Computed values

At the PBEsol at r²SCAN's lattice level, the Oᵢ-Fᵢ complex in silicon (Si) (defect charge +1, near-Cs geometry, strictly C1) shows a ⟨d(O–Si)⟩ (defect O, 2 neighbors, 64-site cell, 1 k-point) of 1.658 Å and a shortest F–Si bond length at the defect (64-site supercell, single k-point) of 1.745 Å.